* thermal ALD of TiSi2 on Si-terminated C54-TiSi2(111) from Ti(N(CH3)2)3Cp, then SiH4, doses: 10 Pa for 2 s then 100 Pa for 10 s, with 5 s purges: a mean-field microkinetic model on r²SCAN+rVV10//rev-vdW-DF2 (worse than guessing on published processes) (remark: this model missed its lab check; the model has no sink for the precursor's carbon, so any that stays limits growth; saturation is unsure, as dense layers rebuild the surface; no growth of TiSi2, with solid SiC favoured; that may be false, as this functional puts deposition too far uphill) net Si atom uptake per ALD cycle at 400 °C 0.00 atoms/nm², net Ti atom uptake per ALD cycle at 400 °C 0.00 atoms/nm²
* TaSi2 growth by thermal atomic layer deposition on (10-12)-oriented, silicon-terminated TaSi2 with tetracarbonyl(cyclopentadienyl)tantalum dosed before SiH4, doses: 10 Pa for 2 s then 100 Pa for 10 s, with 5 s purges: a mean-field microkinetic model on rev-vdW-DF2 (worse than guessing on published processes) (remark: this model missed its lab check; the model has no sink for the precursor's carbon, so any that stays limits growth; saturation is unsure, as dense layers rebuild the surface; no growth of TaSi2, with solid SiC favoured; that may be false, as this functional puts deposition too far uphill) net Si atom uptake per ALD cycle at 100 °C 0.00 atoms/nm², net Ta atom uptake per ALD cycle at 100 °C 0.00 atoms/nm², net Si atom uptake per ALD cycle at 200 °C 0.00 atoms/nm², net Ta atom uptake per ALD cycle at 200 °C 0.00 atoms/nm², net Si atom uptake per ALD cycle at 300 °C 0.00 atoms/nm², net Ta atom uptake per ALD cycle at 300 °C 0.00 atoms/nm²
* WSi2 thermal ALD with alternating W(CH3)6 and SiH3N(CH3)2 pulses, W(CH3)6 first, on Si-terminated tetragonal WSi2(112), doses: 10 Pa for 2 s then 100 Pa for 10 s, with 5 s purges: a mean-field microkinetic model on optB88-vdW//rev-vdW-DF2 (worse than guessing on published processes) (remark: this model missed its lab check; growth from the precursor alone may be false; the model has no sink for the precursor's carbon, so any that stays limits growth; saturation is unsure, as dense layers rebuild the surface; self-limited growth, with solid SiC favoured) net Si atom uptake per ALD cycle at 200 °C 0.84 atoms/nm², net W atom uptake per ALD cycle at 200 °C 0.42 atoms/nm²
* thermal TiSi ALD on Si-terminated TiSi(210) (b < c < a) using a TiCl4/SiH3N(CH3)2 pulse sequence, doses: 10 Pa for 2 s then 100 Pa for 10 s, with 5 s purges: a mean-field microkinetic model on optB88-vdW//rev-vdW-DF2 (worse than guessing on published processes) (remark: this model missed its lab check; saturation is unsure, as dense layers rebuild the surface; no growth of TiSi, with solid C favoured; that may be false, as this functional puts deposition too far uphill; not yet steady) net Si atom uptake per ALD cycle at 300 °C 0.00 atoms/nm², net Ti atom uptake per ALD cycle at 300 °C 0.00 atoms/nm²